Computed values

formula; space group; case; method; ⟨d(H–Si)⟩ (defect H, 3 neighbors, 96-site cell, 1 k-point) [Å]
4H-SiC; P63mc; Sc on Si's site next to interstitial H, 4H polytype, charge -2, Cs symmetry; PBEsol at r2SCAN's lattice; 1.848